{"formula": "low-density amorphous InGaZnO4 (4.75 g/cm³)", "case": "O atom (bonded to 2 In and 1 Ga; 3.15 Å from the defect) at an O vacancy holding one H (charge -1; as H on metal; the missing O was bonded to 3 In; nearest metals In at 2.0 Å, In at 2.2 Å, In at 2.3 Å, Ga at 3.2 Å and Zn at 3.6 Å)", "xc": "LAK on r²SCAN geometries", "remark": "such values missed their lab check; a learned potential made the glass; it may ionize in a larger cell; metals trap two of the electrons, and in HSE06 such forms are almost never as stable as charge +1; the sign means little, as η is near 1", "¹⁷O C_Q [MHz]": -3.64}